| Formula | Space group | Case | Theory | Remark | Result |
|---|---|---|---|---|---|
| orthorhombic ScNbAl2Sb2 | F222 | - | LAK | - | electronic DOS in a window of about ±0.4 eV centered on the Fermi energy 0.412 states/eV per atom |
| rhombohedral Ti3NbCN3 | R3m | - | PBEsol | - | electronic DOS in a window of about ±0.4 eV centered on the Fermi energy 0.375 states/eV per atom |
| α-diplatinum silicide | - | neutral hydrogen interstitial, periodic cell with 24 atoms | PBE | - | electronic DOS in a window of about ±0.4 eV centered on the Fermi energy 0.292 states/eV per atom |
| IrTeSe | Cm | - | r2SCAN+rVV10 | - | electronic DOS in a window of about ±0.4 eV centered on the Fermi energy 0.236 states/eV per atom |
| trigonal HfZr2CN2 | P3m1 | - | MS2 | - | electronic DOS in a window of about ±0.4 eV centered on the Fermi energy 0.290 states/eV per atom |
| orthorhombic AuInSb | Amm2 | - | SCAN | - | electronic DOS in a window of about ±0.4 eV centered on the Fermi energy 0.358 states/eV per atom |
| LaHg2 | P6/mmm | Sr substituting for La, under -3% of biaxial strain in the (0001) plane, 1 in 12 | PBE | - | electronic DOS in a window of about ±0.4 eV centered on the Fermi energy 0.802 states/eV per atom |
| tetragonal barium manganese arsenide (BaMn2As2) | I4/mmm | lead dopant on an arsenic site, 1/10 substitution | PBE | not the ground state | electronic DOS in a window of about ±0.4 eV centered on the Fermi energy 0.750 states/eV per atom; spin polarization around the Fermi energy -18.46 %; total spin magnetic moment of the cell 20.66 μB; highest spin moment of any atom 2.325 μB |
| Ca2Si3C | R32 | - | PBEsol | - | electronic DOS in a window of about ±0.4 eV centered on the Fermi energy 0.299 states/eV per atom |
| hexagonal NbSiC2 | P6_3mc | neutral antisite carbon on the silicon sublattice, periodic cell with 32 atoms | optB88-vdW | - | electronic DOS in a window of about ±0.4 eV centered on the Fermi energy 0.344 states/eV per atom |
| Au5Sn | R32 | - | PBEsol | - | electronic DOS in a window of about ±0.4 eV centered on the Fermi energy 0.288 states/eV per atom |
| monoclinic WReS2TeSe | Pm | - | r2SCAN+rVV10 | - | electronic DOS in a window of about ±0.4 eV centered on the Fermi energy 0.394 states/eV per atom |
| orthorhombic ScTaH2 | Pmmm | -0.75% biaxial strain in the (001) plane, {001} in the parent tetragonal cell | PBEsol | - | electronic DOS in a window of about ±0.4 eV centered on the Fermi energy 0.389 states/eV per atom |
| cubic Y2ZnCu | Fm-3m | - | PW91 | - | electronic DOS in a window of about ±0.4 eV centered on the Fermi energy 0.858 states/eV per atom |
| trigonal Co2NiSi6 | P-3m1 | - | revPBE | - | electronic DOS in a window of about ±0.4 eV centered on the Fermi energy 0.238 states/eV per atom |
| monoclinic SnSi5Ge5C | Pm | - | PBE | - | electronic DOS in a window of about ±0.4 eV centered on the Fermi energy 0.117 states/eV per atom |